First-principles data

With HISS, we obtain for an O dangling bond (backed by one Al) with F in place of the O near the interface of amorphous Al2O3 on monolayer MoS2 (depth in a-Al₂O₃ = 0.3 Å, relative to interface 2) (remark: one site in one model; includes a wider rearrangement of the stack; not checked against measurements) a passivation reaction energy (negative if exothermic) exchanging atoms with F2 molecules and O2 molecules (Fermi level at mid-gap of monolayer MoS2) of -2.90 eV. With hybrid DFT (HSE06), we obtain for an O dangling bond (backed by one Si) with F in place of the O near the interface of SiO2 on the polar faces of 4H-SiC (depth 3.3 Å in a-SiO₂ from interface 1, on Si-face 4H-SiC (0001)) (remark: one site in one model; not checked against measurements) a passivation reaction energy (negative if exothermic) exchanging atoms with F2 molecules and O2 molecules (Fermi level at mid-gap of 4H-SiC) of -3.44 eV. With HISS, we obtain for an O dangling bond (backed by one Si) with F in place of the O near the interface of SiO2 on Si(001) (depth in a-SiO₂ = 4.0 Å, relative to interface 1) (remark: one site in one model; not checked against measurements) a passivation reaction energy (negative if exothermic) exchanging atoms with F2 molecules and O2 molecules (Fermi level at mid-gap of Si) of -2.65 eV.